Computed values

We ran DFT-r2SCAN on Mg2Cd3Te5 in Cm and found that its unit-cell edge length a is 15.29 Å, its unit cell dimension b is 4.617 Å and its unit cell dimension c is 11.28 Å. When a neutral Al-on-Nb antisite in AlNbO4 in F-43m (24-atom cell) is calculated with DFT-PBEsol, the net μ$_{spin}$ per cell is 2 Bohr magnetons and the largest local spin magnetic moment μ$_{spin}$ is 0.366 Bohr magnetons. We ran DFT-r2SCAN on the (100) surface of melilite-type Be$_{2}$GeO$_{7}$Pr$_{2}$ (film thickness 3.8 Å) (remark: not the ground state) and found that its computed bandgap is 1.05 eV. When a neutral vacant Ti site (Va$_{Ti}$) in Ga$_{2}$MgTi in P4/mmm, tetragonal (supercell of 32 atoms) is calculated with DFT-PBEsol, the mean density of states in a window of roughly ±0.4 eV centred on E$_{F}$ is 0.424 states/eV per atom. We ran DFT-PBEsol on a neutral vacant Fe site (Va$_{Fe}$) (site 2 of 3) in Fe$_{3}$Ga$_{2}$Mn$_{3}$ in Pmmm, orthorhombic (supercell of 32 atoms) and found that its mean density of states in a window of roughly ±0.4 eV centred on E$_{F}$ is 0.948 states/eV per atom, its near-E$_{F}$ spin polarization is 10.99 %, its net μ$_{spin}$ per cell is 45.31 Bohr magnetons and its largest local spin magnetic moment μ$_{spin}$ is 2.180 Bohr magnetons. When Mg on the Sc site (Mg$_{Sc}$) in Cu$_{5}$Sc in F$\bar{4}$3m, cubic (x_Mg = 12.5%) is calculated with DFT-PBEsol, the mean density of states in a window of roughly ±0.4 eV centred on E$_{F}$ is 0.524 states/eV per atom. We ran DFT-r2SCAN on the (11-20) surface of NiAgCu2 in R3m (5.3 Å film) (remark: doubtful) and found that its near-E$_{F}$ spin polarization is -32.23 %. Experiment gives bulk LaN2OTa (perovskite) an optical gap of 2.0 eV (powder, 298 K, diffuse reflectance onset). We ran HISS on the (010) surface of LaN$_{2}$OTa in Pbcm, orthorhombic (film thickness 5.6 Å) and found that its computed bandgap is 3.64 eV. We ran rVV10 on neutral antisite Mn on the Te sublattice (Mn$_{Te}$) in MnTe$_{2}$ in Cmcm, orthorhombic (supercell of 24 atoms) and found that its mean density of states in a window of roughly ±0.4 eV centred on E$_{F}$ is 0.429 states/eV per atom, its near-E$_{F}$ spin polarization is -7.28 %, its net μ$_{spin}$ per cell is 3.927 Bohr magnetons and its largest local spin magnetic moment μ$_{spin}$ is 3.829 Bohr magnetons. When Ca2Zn2AsPH2 in Cm is calculated with DFT-HSE06 (remark: doubtful: it includes the strain energy of another functional's geometry), the alloy formation enthalpy from the P63mc parent compounds CaZnPH and CaZnAsH is 2.104 meV per atom. When the (11$\bar{2}$0) surface of AlGa$_{3}$N$_{2}$P$_{2}$ in R3m, rhombohedral (film thickness 3.5 Å) is calculated with DFT-r2SCAN, the mean nearest-neighbour (NN) spacing is 1.946 Å, the slab thickness d between the centres of the outermost atoms is 2.646 Å and the closest atom–atom distance is 1.805 Å. We ran DFT-r2SCAN on a neutral vacant O site (Va$_{O}$) in CuOSc$_{3}$ in Cmcm, orthorhombic (supercell of 30 atoms) and found that its mean density of states in a window of roughly ±0.4 eV centred on E$_{F}$ is 0.829 states/eV per atom. We ran TASK on a neutral vacant In site (Va$_{In}$) in InPt$_{3}$ in P6$_{3}$/mmc, hexagonal (supercell of 24 atoms) and found that its mean density of states in a window of roughly ±0.4 eV centred on E$_{F}$ is 0.807 states/eV per atom. We ran DFT-HSE06 on As substituting for Se (4-fold site) in La2Se3 in P21/m (1 in 24) and found that its energy of substitution is 2.52 eV. We ran HSE12s on the (100) surface of Al$_{5}$P$_{2}$Sb$_{3}$ in I$\bar{4}$m2, tetragonal (film thickness 4.2 Å) and found that its valence band maximum below the vacuum level is 5.42 eV. When an ultrathin sheet of Al$_{2}$Mg$_{2}$S$_{2}$Se$_{3}$ is calculated with DFT-PBEsol, the valence band maximum below the vacuum level is 4.81 eV. We ran DFT-r2SCAN on In on the Ag site (In$_{Ag}$) in Ag$_{2}$Ca$_{5}$Cd in Fmmm, orthorhombic (sublattice concentration 1/8) and found that its mean density of states in a window of roughly ±0.4 eV centred on E$_{F}$ is 0.685 states/eV per atom. When the (110) surface of AgCl$_{6}$Cs$_{2}$Fe double perovskite (film thickness 7.1 Å) is calculated with DFT-r2SCAN (remark: not the ground state), the magnetization M is 0.50 μ_B/atom. We ran PBEsol+DMFT on the (110) surface of GaMn$_{2}$Mo in Fm$\bar{3}$m, cubic (film thickness 6.2 Å) and found that its largest lasting magnetic moment of any d shell in the paramagnetic regime is 3.436 Bohr magnetons and its maximum instantaneous local moment of a d shell is 3.617 Bohr magnetons. We ran DFT (LDA) on neutral antisite Ga on the Rh sublattice (Ga$_{Rh}$) in Ga$_{2}$RhSc$_{4}$Zn in R$\bar{3}$m, rhombohedral (32 atoms per supercell, pure elements as reference) (remark: doubtful: it includes the strain energy of another functional's geometry) and found that its E$_{form}$ is 0.38 eV. Measurements on O2SYb2 (P-3m1) find a = 3.723, c = 6.503 Å (La2O3 type) and a density of 8.69 g/cm³ (X-ray). When O$_{2}$SYb$_{2}$ in P$\bar{3}$m1, trigonal is calculated with DFT-HSE06, the unit-cell edge length a is 3.691 Å, the unit cell dimension c is 6.462 Å, the mass density is 8.932 g/cm³, the mean nearest-neighbour (NN) spacing is 2.325 Å and the S–neighbour distance averaged over the 6 closest atoms is 2.814 Å. We ran DFT-PBEsol on a neutral vacant Ni site (Va$_{Ni}$) (16-fold site) in MgNi$_{3}$ in P$\bar{4}$m2, tetragonal (supercell of 24 atoms) and found that its mean density of states in a window of roughly ±0.4 eV centred on E$_{F}$ is 1.058 states/eV per atom. We ran HSEsol on the (010) surface of AsRuSb in P2$_{1}$/c, monoclinic (film thickness 12.8 Å) and found that its valence band maximum below the vacuum level is 5.29 eV. We ran DFT-r2SCAN on the (100) surface of MnCo3 in I4/mmm (6.9 Å film) (remark: doubtful: it includes the strain energy of another functional's geometry) and found that its surface energy per unit area is 1.89 J/m².